GGA-PBEsol predicts that NaRb2N (C2) has a min. optical phonon freq. at Γ (imag. as negative) of 57.93 cm⁻¹.
SG4 predicts that SrPdO3 (P6322) has a mean atomic volume of 15.1 Å^3/atom.
GGA-PBEsol gives Br4Cs2InNa (P2/m, no. 10) a directional harmonic mean hole mass ⟨1/mh*⟩⁻¹ of 0.968 m_e, a Hill shear modulus of 6.49 GPa, a Young's modulus E in the Hill approximation of 17.15 GPa, a νH of 0.321 and a vL (polycrystal) of 2.492 km s⁻¹.
GGA-PBEsol gives Ir2O8TaV (Immm, no. 71) (-0.5% biaxial strain in the (001) plane) a total magnetic moment per atom of 0.07 μB per atom.